First-principles data

| compound | case | functional | remark | W 4f7/2 binding energy (referenced to the Fermi level, calibrated to one measured line) [eV] | binding energy offset of the tungsten 4f7/2 photoemission peak from the substrate's own peak [eV] |
|---|---|---|---|---|---|
| clean W(110) surface | surface W atom (bonded to 10 W, and to N of the adsorbate; 0.1 Å above the adsorbate-free surface's top heavy atom; one of 2 alike) beside the adsorbed product of the step SiH3(NiPr2) → SiH3* + NiPr2*, coverage 0.88 per nm² | RPBE ΔSCF on r²SCAN+rVV10 geometries | its lab check passed, but had no case like this; the product may have lower forms | 31.24 | -0.16 |